DFT results

Rb4HgAs2 [#166]; r²SCAN+rVV10; field gradient Vzz (Hg) -70.2 ×10²¹ V/m²; field gradient's asymmetry (Hg) 0.00; quadrupole coupling size (Hg) 657 MHz; highest NQR line (Hg) 329 MHz
Ti4Ru3Ir [Pmmm], 193Ir Mössbauer spectrum; r2SCAN; quadrupole splitting (Ir) 1.79 mm/s; field gradient Vzz (Ir) 11.6 ×10²¹ V/m²; field gradient's asymmetry (Ir) 0.12
BaAl2Ge2O8 [C2/c], Sb on Ge's site, site 8f at 0.08 0.37 0.52, in the growth that favours it most; r²SCAN with HSE06 band edges; formation energy with Fermi level in mid gap 1.20 eV
Sr2Bi3 [Pnna]; r²SCAN + spin-orbit coupling (remark: The undoped crystal's own electrons and holes change the coefficient by 10 μV/K or more up to 10²¹ per cm³ at 300 K, up to 10²¹ at 600 K and up to 10²¹ at 900 K, and the second set's often at heavier doping and lower temperature too. Those values, of which some even have their sign reversed, hang on the overlap, and on giving electrons and holes the same relaxation time. r2SCAN can close a real gap. HSE06 gives these bands no gap); undoped Seebeck coefficient with scattering by density of states (300 K) -8 μV/K
CrCo2Pt9 [#123]; r2SCAN; mean Bader charge (Cr) 1.18 e; mean Bader charge (Co) 0.78 e; mean Bader charge (Pt) -0.30 e
MoRh4Ir [#65], 193Ir Mössbauer resonance; r2SCAN; quadrupole splitting (Ir) -0.85 mm/s; field gradient Vzz (Ir) -5.22 ×10²¹ V/m²; field gradient's asymmetry (Ir) 0.57
SrAl12O19 [P63/mmc], holes; HSE06 + spin-orbit coupling; Seebeck coefficient at 300 K (doping 1e+18 per cm³) 566 μV/K; Seebeck coefficient at 300 K (doping 1e+19 per cm³) 367 μV/K; Seebeck coefficient at 300 K (doping 1e+20 per cm³) 170 μV/K; Seebeck coefficient at 300 K (doping 1e+21 per cm³) 11 μV/K
Cd4BeTe5 [I-4]; r²SCAN+rVV10 and r²SCAN; hole polaron mass 0.63 m_e
Ba3SrIr [#9]; r²SCAN+rVV10; quadrupole coupling size (Ir) 126 MHz; highest NQR line (Ir) 68.0 MHz
TiAgAu4 [Pmmm]; r²SCAN + spin-orbit coupling; orbital moments (spins along c, Ti) 0.047 μB; orbital moments (spins along b, Ti) 0.035 μB
Ti12NiIn3 [#123]; r2SCAN; nearest neighbours (Ti–Ni) 2.72 Å; nearest neighbours (Ti–Ti) 2.72 Å; nearest neighbours (Ti–In) 2.95 Å
Ce2H4Se [#166]; r2SCAN; electron density of states mass 5.7 m_e; effective density of conduction states at 300 K 3.4e+20 per cm³; distance to the next conduction band of its spin 0.01 eV; distance to the conduction bottom of the other spin 0.40 eV; hole mass 11 m_e; hole density of states mass 7.2 m_e
Rh2Pt5 [#12]; r²SCAN + spin-orbit coupling; orbital moments (spins along [2 0 −1], Rh) 0.027 μB; orbital moments (spins along b, Rh) 0.045 μB
rhombohedral Bi2Te3 [R-3m]; r²SCAN + spin-orbit coupling (remark: The undoped crystal's own electrons and holes change the coefficient by 10 μV/K or more up to 10¹⁹ per cm³ at 300 K, up to 10²⁰ at 600 K and up to 10²⁰ at 900 K, and the second set's often at heavier doping and lower temperature too. Those values hang on the gap, and on giving electrons and holes the same relaxation time. r2SCAN usually makes a gap too narrow. HSE06 gives these bands a gap of 0.09 eV); undoped Seebeck coefficient (a, 300 K) 8 μV/K; undoped Seebeck coefficient (a, 900 K) -8 μV/K
Ni6AlGe [#123]; r²SCAN + spin-orbit coupling; magnetic anisotropy constant 0.0033 MJ/m³; magnetic anisotropy energy 0.0003 meV per magnetic atom
rhombohedral LAO, Sr_La-Sr_La pair; r2SCAN; binding energy (positive if they attract) (Sr_La(-1) + Sr_La(-1) → Sr_La–Sr_La(-2)) -0.12 eV